First-principles data

elementary step CH3CH(CH3)OH* ⟶ CH3CH(CH3)O* + H* on a Ru(0001) surface precovered with hexafluoroacetylacetonate at 1.3 nm⁻², 1.59 nm² cell, hfac: hexafluoroacetylacetonate by harmonic transition-state theory on optB88-vdW//rev-vdW-DF2 (remark: the same calculation in rev-vdW-DF2 missed its lab check on clean surfaces' barriers; the barrier may be too high, as the path starts above the reactants' lowest state; any barrier to entering the layer is left out; may be too fast, as any rise to the separated fragments isn't counted) -> log10 of the reactive sticking coefficient at 300 °C, neglecting site blocking by the layer 0.0
the aqueous cleavage of the Si-O bond of Si(OH)2F-OSiH3 (a cluster model of SiO2) by HF2⁻, 6 further explicit waters, etchant at 1 mol/L, an alternative to the lowest path found, associative path by PBE0-D3(BJ)/SMD//B3LYP-D4 (remark: this method missed its lab check) -> ΔG‡ at 25 °C (maximum rise in G from the reactants or any prior minimum) 43.4 kJ/mol
Al2Sc [Fd-3m], self-supporting film (orientation (111), thickness 2.4 nm), slab of 21 atomic planes cleaved to leave Al 1.64 Å above the underlying Sc plane on each face, conduction along [1-21] at 300 K by RPBE on rescaled r2SCAN geometries (remark: not checked against measurements) -> width-normalized ballistic conductance 13.4 G₀/nm, area-normalized ballistic conductance 0.426 ×10¹⁵ S/m², area-normalized ballistic conductance relative to bulk 0.796, relative conductivity σ/σ_bulk (constant-τ approximation, same τ for both) 0.634
Zr(NMe2)4 adsorbed on hydroxylated monoclinic HfO2(001), with 7.6 bridging OH per nm², not dissociated, surface concentration 0.95E14 cm-2 by r2SCAN+rVV10 (remark: not checked against measurements; at best metastable, as a reacted form is lower in r2SCAN+rVV10) -> binding energy to the surface (negative if bound) -2.46 eV
Ga-Zn-O in the amorphous phase (Ga:Zn at. ratio 1:2), Ga atom (neighbours O at 1.86, 1.88 and 1.89 Å; H at 1.62 Å; nearest metal Zn at 2.93 Å; 1.62 Å from the defect) at an O vacancy holding two H (charge 0; as two H on metals; the missing O was bonded to 1 Ga and 3 Zn; nearest metals Ga at 1.8 Å, Zn at 2.1 Å, Zn at 2.2 Å, Zn at 3.1 Å and Zn at 3.2 Å) by r2SCAN ΔSCF (remark: not checked against measurements; a learned potential made the glass; includes a lasting rearrangement of the glass) -> gallium 2p core-level binding energy minus its mean value in the film without defects 0.54 eV
bare β-Si3N4(0001), surface Si atom (bonded to 3 N, and to F of the adsorbate; 0.2 Å below the adsorbate-free surface's top heavy atom; one of 2 alike) beside reacted CHF3 (split into CHF (on N) and 2 × F (on Si)), coverage 0.67 per nm² by r2SCAN+rVV10 (remark: the surface is metastable, as it has a lower form; other products may be lower) -> smallest bond length d(Si–N) 1.63 angstrom, largest bonded Si–N distance 1.78 angstrom, Si–F(ads) bond length 1.59 angstrom
vanadium carbide (VC) [Fm-3m], F(i) diffusion, at rest: F in a C site, C expelled, highest 3D-diffusion saddle, F with 2 V neighbours, host C off lattice sites by DFT-r2SCAN (remark: run without spin, though r2SCAN would give the crystal moments) -> closest F-V contact 1.83 angstrom, distance from F to the nearest occupied ideal V lattice site 1.46 angstrom, distance from F to the nearest C vacancy 1.5 angstrom, F hop length 2.10 angstrom
pre-reactive complex of the abstraction Nb(CH3O)5 + OH → Nb(CH3O)4(HCHO) + H2O in the gas phase, doublet state by r2SCAN-D4//ωB97X-D3(BJ) (remark: not checked against measurements) -> enthalpy change from the free reactants at 298 K -102.5 kJ/mol
bare Cu(111) slab, C atom (bonded to H and 2 C, and to Cu of the surface; one of 2 alike) of intact adsorbed ScCp3, 1.14 nm⁻² coverage by r2SCAN on r2SCAN+rVV10 geometries (remark: partly dissociated, with a bond stretched by over 18%) -> Bader effective charge of carbon in the ground state -0.12 e, final-state partial charge on C from Bader analysis, including the charge of the core hole -1.26 e, adsorbate's uptake of Bader electrons in response to core ionisation (overstates the charge transfer) 0.70, difference between the highest and lowest initial-state C 1s shifts of like atoms 0.07 eV
wurtzite gallium nitride, defect pair of a substitutional Cd impurity at the Ga site and a substitutional Cd impurity at the Ga site, charge +1, spin 3/2, about C1 symmetry, nucleus: Ga with 4 N at 1.94 Å, 3.86 Å from the atom with the most spin by DD-PBE0 on HSE06 geometries (remark: the isotropic part lacks core polarization) -> A_iso(⁶⁹Ga) -27.7 MHz, anisotropic part (A∥ − a_iso)/2 of the ⁶⁹Ga hyperfine interaction 0.65 MHz
cubic gallium phosphide, defect pair of a substitutional O impurity at the P site and a substitutional Si impurity at the Ga site, charge 0, atom: Ga with 1 O at 1.97 Å and 3 P at 2.33 to 2.45 Å, 2.0 Å from the defect by HSE06 ΔSCF on r2SCAN geometries (remark: such values missed their lab check, which had only other elements; one k-point can split like atoms by about 0.3 eV) -> Ga 2p core-level binding energy shift from the defect-free crystal 0.40 eV
slab model of the monoclinic ZrO2 (001) surface (P21/c, free-standing, 6 cation layers), p(2×1), clean surfaces, 1 substitutional Zn at Zr sites with 1 O vacancy per 54 Å² cell, dopants in the surface cation layer by r2SCAN on r2SCAN+rVV10 geometries (remark: not checked against measurements) -> incorporation energy of Zn from wurtzite ZnO, with monoclinic ZrO2 as by-product -0.103 eV per Zn, doping-induced shift of the dopant-side vacuum level relative to the far-side vacuum level -0.57 eV
one Cd atom on a free-standing pristine HfS2 monolayer with the octahedral 1T structure by HSE06+rVV10 on r2SCAN+rVV10 geometries (remark: the same calculation in r2SCAN+rVV10 missed its lab check) -> binding energy at the most stable site, relative to the free atom (positive = bound) 0.22 eV
bare molybdenum (110) substrate, band of the symmetric C-H stretch of CH3 bonded to C (one mode per cell) at the reacting site after the step Pt(MeCp)Me3 → Pt(MeCp)Me2* + Me*, slab model with a cell area of 1.1 nm² by DFT-PBEsol (remark: such values missed their lab check in r2SCAN+rVV10; other bonds also changed, which the equation doesn't show; the product may have lower forms) -> harm. freq. 2900 cm^-1
pristine TaC(100) surface, etch step NF3(g) → F (on 1 Ta) + NF2 (on 1 Ta) (NF3 breaking its N-F bond), in-plane supercell area: 1.29 nm2 by r2SCAN+rVV10 (remark: not checked against measurements; no saddle was found; the barrier from the intact adsorbed state is unknown) -> Ea from the initial state of the path 0.00 eV
In-Zn-O in the amorphous phase (In:Zn at. ratio 2:1), O atom (bonded to 4 In; 3.21 Å from the defect) at an O vacancy with one H 3.8 Å away (charge -1; as H on metal; the missing O was bonded to 3 In and 1 Zn; the metals nearest to the vacant site are Zn at 1.8 Å, In at 1.8 Å, In at 2.2 Å, Zn at 2.9 Å and In at 3.2 Å) by DFT-r2SCAN (remark: such values missed their lab check; a learned potential made the glass; it may ionize in a larger cell; metals trap two of the electrons, and in HSE06 such forms are almost never as stable as charge +1) -> nuclear quadrupole coupling constant C_Q of ¹⁷O -2.21 MHz, asymmetry parameter of the nuclear quadrupole interaction 0.39
wurtzite aluminum nitride [P63mc], defect pair of a substitutional Be impurity at the Al site and a substitutional Li impurity at the Al site, ground-state configuration in each charge state by DD-r2SCAN (remark: not checked against measurements) -> algebraically smallest eigenvalue of Pij, the elastic dipole tensor, in the -1 charge state with EF at the valence-band edge (positive if the crystal expands) -7.9 eV, intermediate principal double-force moment of the defect (elastic dipole, positive = expansive), charge -1, Fermi level at the top of the valence band 4.0 eV, most positive principal value of the elastic dipole tensor for charge state -1, Fermi level pinned at the VBM (positive for an expansive defect) 6.1 eV
Ga-Zn-O in the amorphous phase (Ga:Zn at. ratio 1:1), O atom (bonded to 1 Ga and 2 Zn; 3.11 Å from the defect) at an O vacancy holding one H (charge +1; as H on metal; the missing O was bonded to 1 Ga and 2 Zn; nearest metals Ga at 1.7 Å, Zn at 2.0 Å, Zn at 2.2 Å, Zn at 2.9 Å and Zn at 3.8 Å) by HSE06 on r2SCAN geometries (remark: such values missed their lab check; a learned potential made the glass) -> nuclear quadrupole coupling constant C_Q of ¹⁷O 3.74 MHz
α-cristobalite SiO2(101) slab carrying 4.9 OCH3 per nm² of surface, reacted NH3 (split into CH5N (with CH3 from the slab, with no bond to the surface) and H (on O)), 0.61 nm⁻² coverage by r2SCAN on r2SCAN+rVV10 geometries (remark: other products may be lower) -> ΔE_vac relative to the adsorbate-free surface -0.15 eV
clean Ta-terminated θ-TaN(0001), ordered monolayer of the carboxylic acid C7H6O2 (R-COOH → RCOO* + ½ H2, R = phenyl) by optB88-vdW on rev-vdW-DF2 geometries (remark: this kind of calculation missed its lab check; at one density or more, a carboxylate has bent over, and binds through its carbon too; at one density or more, a packing with broken molecules is lower, so the layer may not last; at one density or more, a ring has leant over, and binds through its carbons) -> coverage Γ of lowest E per molecule (tested at 3.36, 3.84 and 4.48) 3.84 molecules/nm²
cubic indium phosphide [F-43m], In self-interstitial, ground-state configuration in each charge state by DFT-HSE06 -> hydrostatic strain-induced shift in formation energy for charge state q = +1 at ΔV/V = -1.5%, with EF at the valence band maximum 211 meV, hydrostatic strain-induced shift in formation energy for charge state q = +1 at ΔV/V = +1.5%, with EF at the valence band maximum -203 meV, formation energy at -2% (001) biaxial strain relative to the unstrained crystal, charge state +1, Fermi level at the valence band maximum 324 meV, formation energy at +2% (001) biaxial strain relative to the unstrained crystal, charge state +1, Fermi level at the valence band maximum -136 meV, ΔE^f (q = +1, EF = Ev, σ ∥ [110], ε = -1%) 112 meV, ΔE^f (q = +1, EF = Ev, σ ∥ [110], ε = +1%) -34 meV
oxidation of the Si–Ge bond in the SiGe cluster model SiF3-Ge(SiH3)3 by HO2⁻ in water, 3 extra explicit H2O, [etchant] = 1 M, multistep oxidation pathway by LC-ωPBE-D3(BJ)/SMD//B3LYP-D4 (remark: this method missed its lab check; ωB97M-V's barriers for Ge and SiGe are far above those from measured etch rates) -> ΔG‡ at 25 °C (maximum rise in G from the reactants or any prior minimum) 59.3 kJ/mol, common logarithm of the transition-state theory (TST) rate per bond per second in 1 molar etchant at 25 °C 2.4
Ge-H bond scission in GeH3-H by OH⁻ with N(CH3)4⁺ in water, 1 M pre-complexed etchant, +3 explicit H2O, associative route by ωB97M-V/C-PCM//B3LYP-D4 (remark: this method missed its lab check; the vibrations don't confirm a saddle) -> free energy of the Ge–O bond-forming transition state TS1 relative to the isolated reactants at 25 °C 113.2 kJ/mol
Ga dangling bond with N_3 back-bonding and an added H, near the SiO2/Al0.25Ga0.75N interface on the polar faces, in Al0.25Ga0.75N, 0.6 Å from the metal-polar Al0.25Ga0.75N(0001)/SiO2 interface (no. 1) by DFT-r2SCAN (remark: one site in one model; a lower structure may be missing; not checked against measurements) -> binding energy with respect to free atomic hydrogen for a mid-gap Fermi level in Al0.25Ga0.75N (positive means favourable) 2.45 eV, binding energy relative to an isolated H atom with the Fermi level at the conduction band minimum of Al0.25Ga0.75N (positive = bound) 3.38 eV